Simulation summary

Within DFT (PBEsol), the (310) surface of Nb3B2 (space group P4/mbm) is found to have a vacuum work function of 4.19 eV. Measurements on Nb3B2 (P4/mbm) find a work function of 3.35 eV (extrapolated to 0 K from linear high-temperature dependence).